DFT results

crystal & symmetry & system & functional & result \\
\hline
Cs2SrP2O6 & R-3m & neutral O vacancy & r²SCAN & vacancy-induced change in total magnetic moment 0.00 μB \\
Cu2HgSnTe4 & #63 & - & r2SCAN+rVV10 & E_form -0.10 eV/atom \\
LiCd4Zn6InS12 & #10 & - & HSE06 & calculated band gap 2.42 eV \\
AgAu6Sc7O14 & P63/m & (11-20) surface & r²SCAN & ionisation energy 5.09 eV \\